monoclinic Sn$_2$TeSe (P2$_1$/m), gap: G0W0, wavelength: 1064, thickness: 500 by r²SCAN with independent particles and G0W0's gap, where absorption reaches 1 per μm -> photon energy at which the absorption coefficient reaches 1 μm⁻¹ 0.59 eV
tetragonal FeYC (P4$_2$/mmc) by r²SCAN -> maximum local magnetic moment 2.14 μB, saturation magnetization 0.00 T, abs(P(E$_F$)) 0.0 %, ferromagnetic stabilization energy relative to the lowest competing magnetic order -209 meV per magnetic atom
Li3PdH3 (P4/mmm) by GGA-PBEsol -> current spin polarization P (majority minus minority) 0.0 %
orthorhombic AcI$_3$ (actinium iodide) (Cmcm) by DD-r²SCANH with spin-orbit coupling -> computed E$_{gap}$ 3.5 eV